Simulation summary

Sc2O3 (scandium(III) oxide) in R-3c; DFT-LDA (remark: doubtful: it includes the strain energy of another functional's geometry); formation energy -3.9 eV per atom [experiment: Sc2O3 (Ia-3): formation enthalpy = -1909.9 kJ/mol (298 K)]
α-moly disilicide in I4/mmm, (001) surface plane, 15.7 Å thick layer; PET-OMat-S (machine-learned potential); surface energy 2.1 J/m²
Sn3PbSSe2Te in Pmmm; DFT-LDA (remark: doubtful); shear modulus (Hill average) 28.11 GPa; Young's modulus (Hill average) 72.62 GPa; Poisson's ratio (Hill average) 0.292; longitudinal speed of sound in a polycrystal 3.717 km/s; transverse speed of sound in a polycrystal 2.015 km/s; elastic Debye temperature 224.8 K
ordered InSb0.5As0.25P0.25 in P-42m; DFT (PBE); bulk modulus 44 GPa
ordered Zr0.75Ti0.25O2 in I-42m; HSE06 hybrid DFT; calculated band gap 5.0 eV
Cs2GeI6 in Fm-3m, (111) surface, 6.5 Å film; DFT (PBEsol); work function 5.5 eV
NaGaTe2 in I4/mcm, (101) surface plane, 15.5 Å thick layer; HSE06@PBE; ionization potential 5.3 eV
rock-salt niobium(IV) carbide in Fm-3m, (001) surface plane, 13.4 Å thick layer; DFT (PBE); density of states within about 0.2 eV of the Fermi level 0.339 states/eV per atom